Computed values

| crystal | space group | method | volume [Å³/atom] |
|---|---|---|---|
| WNbTaHfC4 | Cm | PBEsol | 11.0 |